Within DFT (PBEsol), the step running along the [1-11] direction on the (110) facet of RuAl intermetallic (No. 221) (unreconstructed, one layer high, from the vicinal (3 2 -1) surface with terraces 6.1 Å wide, for the Ru atom with 12 neighbours within 3.09 Å) is found to have an outward displacement from the bulk site (normal to the vicinal surface) of 0.13 Å, a mean change in its bond lengths from the bulk of 0.5 % and a centre of its occupied d states (relative to the Fermi level) of -2.16 eV. The step running along the [010] direction on the (100) facet of titanium nitride (TiN) (No. 225) (unreconstructed, one layer high, from the vicinal (601) surface with terraces 12.6 Å wide, mean over the Ti atoms with 5 neighbours within 2.53 Å) was studied in DFT (PBEsol), where its outward displacement from the bulk site (normal to the vicinal surface) equals -0.14 Å, its mean change in its bond lengths from the bulk equals -1.6 % and its centre of its occupied d states (relative to the Fermi level) equals -3.56 eV. The step along [1-10] on the (110) surface of NiAl (Pm-3m) (unreconstructed, one layer high, from the vicinal (2 2 -1) surface with terraces 5.7 Å wide, lowest-energy edge termination in PBEsol at midway chemical potentials, whose least coordinated atom is Al with 7 neighbours, with 0.5 more Al atoms per period than the crystal and its terraces would have, for the Ni atom with 11 neighbours within 2.98 Å) was studied in DFT (PBEsol), where its outward displacement from the bulk site (normal to the vicinal surface) equals -0.04 Å, its mean change in its bond lengths from the bulk equals -0.9 % and its centre of its occupied d states (relative to the Fermi level) equals -2.21 eV. Within DFT (PBEsol), the close-packed step with a triangular microfacet (type B) between (111) terraces of cobalt silicide (CoSi2) (fluorite structure, unreconstructed, terrace ending in a whole Si-Co-Si layer, one layer high, from the vicinal (110) surface with terraces 4.3 Å wide, second lowest-energy edge termination in PBEsol at midway chemical potentials, whose least coordinated atom is Si with 3 neighbours, with 1 more Si atom per period than the crystal and its terraces would have, for the Si atom with 7 neighbours within 2.76 Å) is found to have an outward displacement from the bulk site (normal to the vicinal surface) of -0.01 Å and a mean change in its bond lengths from the bulk of 0.2 %.